Calculated properties

Compound, Case, Functional, Maximum atom-resolved spin moment [Bohr magnetons]
Gd2O3, "(0001) film, about 12 Å thick, with S for the outermost O", LAK, 6.721